Simulation summary

## cubic Y2O3 (Ia-3), Al on Y's site next to interstitial H, in its lowest form at each charge
DD-r2SCAN results
remark: the supercell may bias an open shell's anisotropy; not checked against measurements
minimum dE_f/dε over defect orientations for biaxial tensile strain in the (001) plane, q = +2, E<sub>F</sub> at the VBM: 7 meV/%
biaxial strain coefficient of the defect formation energy ((001) plane, tensile positive), highest value over all orientations, charge state +2, Fermi energy at the valence-band edge: 80 meV/%
dE_f/dε for uniaxial stress ∥ [110] (ε > 0 in tension, q = +2, E<sub>F</sub> = E<sub>VBM</sub>, min. over orientations): -58 meV/%
max ∂E<sub>form</sub>/∂ε for [110] uniaxial stress, tension positive, maximum taken over orientations, charge state q = +2, ε<sub>F</sub> = VBM: 65 meV/%

## α-quartz SiO2 (P3221), Sb on Si's site, in its lowest form at each charge
DFT-HSE06 results
remark: the supercell may bias an open shell's anisotropy; not checked against measurements
slope of the defect formation energy versus biaxial strain in the (001) plane (tensile positive) for charge state 0: -34 meV/%
strain sensitivity of the defect formation energy under [100] uniaxial tensile stress, signed minimum over orientations (q = 0): -21 meV/%
strain derivative of the defect formation energy for uniaxial stress along [100] (tensile strain positive), charge state 0, maximum over defect orientations: -6 meV/%

## argutite (GeO<sub>2</sub>), Mn<sub>Ge</sub>, lowest-energy configuration for each charge state
DD-r2SCAN results
remark: the supercell may bias an open shell's anisotropy; not checked against measurements
slope of the defect formation energy versus biaxial strain in the (001) plane (tensile positive) for charge state 0: 9 meV/%
strain coefficient of the formation energy for uniaxial stress along [100], tension positive, charge state q = 0: 2 meV/%

## HfZrO<sub>4</sub> (Pc), Ti<sub>Hf</sub>, atomically ordered alloy, global-minimum geometry for each charge state q
DD-r2SCAN results
remark: the supercell may bias an open shell's anisotropy; not checked against measurements
strain derivative of the defect formation energy, dE_f/dε, for biaxial tension in the (001) plane, q = -1, E<sub>F</sub> at the VBM: 32 meV/%
slope of defect formation energy vs. tensile strain, uniaxial stress along [100], charge -1, Fermi level at the valence band edge: 35 meV/%

## beta-Ga<sub>2</sub>O<sub>3</sub> (C2/m), Zn<sub>Ga</sub>, lowest-energy configuration for each charge state
DD-r2SCAN results
remark: the supercell may bias an open shell's anisotropy; not checked against measurements
strain derivative of the defect formation energy, dE_f/dε, for biaxial tension in the (001) plane, q = +1, E<sub>F</sub> at the VBM: -139 meV/%
slope of defect formation energy vs. tensile strain, uniaxial stress along [100], charge +1, Fermi level at the valence band edge: -81 meV/%

## θ-Al2O3 (C2/m), Si on Al's site next to a vacancy of O, in its lowest form at each charge
DFT-r2SCAN results
remark: the supercell may bias an open shell's anisotropy; not checked against measurements
slope of the defect formation energy versus biaxial strain in the (001) plane (tensile positive) for charge state 0: 71 meV/%
strain coefficient of the formation energy for uniaxial stress along [100], tension positive, charge state q = 0: -36 meV/%

## beta-Si<sub>3</sub>N<sub>4</sub>, v<sub>Si</sub>, lowest-energy configuration for each charge state
DD-r2SCAN results
remark: the supercell may bias an open shell's anisotropy; not checked against measurements
slope of the defect formation energy versus biaxial strain in the (001) plane (tensile positive) for charge state 0: 83 meV/%
strain sensitivity of the defect formation energy under [100] uniaxial tensile stress, signed minimum over orientations (q = 0): -25 meV/%
strain derivative of the defect formation energy for uniaxial stress along [100] (tensile strain positive), charge state 0, maximum over defect orientations: 116 meV/%

## InGaZnO4 (P2/m), vanadium (V, which isn't a vacancy) on Ga's site, with its cations ordered, in its lowest form at each charge
DFT-r2SCAN results
remark: the supercell may bias an open shell's anisotropy; not checked against measurements
slope of the defect formation energy versus biaxial strain in the (001) plane (tensile positive) for charge state 0: -13 meV/%
strain coefficient of the formation energy for uniaxial stress along [100], tension positive, charge state q = 0: 3 meV/%

## MgO (Fm-3m), F on O's site next to N on O's site, in its lowest form at each charge
DFT-r2SCAN results
remark: the supercell may bias an open shell's anisotropy; not checked against measurements
minimum dE_f/dε over defect orientations for biaxial tensile strain in the (001) plane, q = +1, E<sub>F</sub> at the VBM: -77 meV/%
biaxial strain coefficient of the defect formation energy ((001) plane, tensile positive), highest value over all orientations, charge state +1, Fermi energy at the valence-band edge: -64 meV/%
dE_f/dε for uniaxial stress ∥ [110] (ε > 0 in tension, q = +1, E<sub>F</sub> = E<sub>VBM</sub>, min. over orientations): -54 meV/%
max ∂E<sub>form</sub>/∂ε for [110] uniaxial stress, tension positive, maximum taken over orientations, charge state q = +1, ε<sub>F</sub> = VBM: -19 meV/%

## monoclinic ZrO<sub>2</sub> (P2<sub>1</sub>/c), Ir<sub>Zr</sub>, lowest-energy configuration for each charge state
DFT-r2SCAN results
remark: the supercell may bias an open shell's anisotropy; not checked against measurements
slope of the defect formation energy versus biaxial strain in the (001) plane (tensile positive) for charge state 0: 91 meV/%
strain coefficient of the formation energy for uniaxial stress along [100], tension positive, charge state q = 0: -6 meV/%

## monoclinic HfO2 (P21/c), Ni on Hf's site, in its lowest form at each charge
DFT-HSE06 results
remark: the spin is unsure; the supercell may bias an open shell's anisotropy; not checked against measurements
strain derivative of the defect formation energy, dE_f/dε, for biaxial tension in the (001) plane, q = -1, E<sub>F</sub> at the VBM: 65 meV/%
slope of defect formation energy vs. tensile strain, uniaxial stress along [100], charge -1, Fermi level at the valence band edge: -21 meV/%

## Si<sub>2</sub>N<sub>2</sub>O (Cmc2<sub>1</sub>), F<sub>O</sub>-v<sub>Si</sub> complex, lowest-energy configuration for each charge state
DFT-HSE06 results
remark: the supercell may bias an open shell's anisotropy; not checked against measurements
strain derivative of the defect formation energy, dE_f/dε, for biaxial tension in the (001) plane, q = -1, E<sub>F</sub> at the VBM: -93 meV/%
slope of defect formation energy vs. tensile strain, uniaxial stress along [100], charge -1, Fermi level at the valence band edge: -72 meV/%

## cubic In<sub>2</sub>O<sub>3</sub>, Y<sub>In</sub>, lowest-energy configuration for each charge state
DD-r2SCAN results
remark: the supercell may bias an open shell's anisotropy; not checked against measurements
minimum dE_f/dε over defect orientations for biaxial tensile strain in the (001) plane, q = +1, E<sub>F</sub> at the VBM: -112 meV/%
biaxial strain coefficient of the defect formation energy ((001) plane, tensile positive), highest value over all orientations, charge state +1, Fermi energy at the valence-band edge: -27 meV/%
dE_f/dε for uniaxial stress ∥ [110] (ε > 0 in tension, q = +1, E<sub>F</sub> = E<sub>VBM</sub>, min. over orientations): -40 meV/%
max ∂E<sub>form</sub>/∂ε for [110] uniaxial stress, tension positive, maximum taken over orientations, charge state q = +1, ε<sub>F</sub> = VBM: 21 meV/%

## rutile SnO<sub>2</sub>, Y<sub>Sn</sub>, lowest-energy configuration for each charge state
DFT-HSE06 results
remark: the supercell may bias an open shell's anisotropy; not checked against measurements
strain derivative of the defect formation energy, dE_f/dε, for biaxial tension in the (001) plane, q = +1, E<sub>F</sub> at the VBM: -147 meV/%
slope of defect formation energy vs. tensile strain, uniaxial stress along [100], charge +1, Fermi level at the valence band edge: -31 meV/%